Calculations on BeAgAuGeS4 in I-4 with GGA-PBEsol (remark: doubtful: the gap is so narrow that the bands may be inverted) yield an orientationally averaged effective hole mass (harmonic average) of 0.189 m₀.
With DFT-LDA, we obtain for RuIrAu2 in I-4m2 a second-order elastic constant C13 of 233.3 GPa, a second-order elastic constant C33 of 358.7 GPa, a second-order elastic constant C44 of 78.44 GPa, a ν (Hill average) of 0.386, a longitudinal wave speed c_L in a polycrystal of 4.359 km/s and a speed of sound (shear waves, polycrystal) of 1.876 km/s.